According to r2SCAN, SrPbF6 (Fm-3m) has a me* of 0.99 mₑ.
At the r2SCAN level, ordered ZnS0.25Te0.75 (P3m1, No. 156) shows a me* of 0.17 mₑ.
According to mBJ, Al2TaNbO8 (Imm2) has a me* of 2.48 mₑ.
According to EV93, AgLa2C3O9F (P-6m2, No. 187) has a me* of 1.12 mₑ.
According to PBEsol+D3(BJ), RbNa2BiBr6 (R3, No. 146) has a me* of 1.18 mₑ.
At the vdW-DF-cx level, Cd2Hg2ZnS5 (I-4m2) shows a me* of 0.07 mₑ.
At the SCAN level, LiLuS2 (I4_1/amd, No. 141) shows a me* of 0.36 mₑ.
At the optB86b-vdW level, RbCsZn2P2 (P-3m1, No. 164) shows a me* of 0.38 mₑ.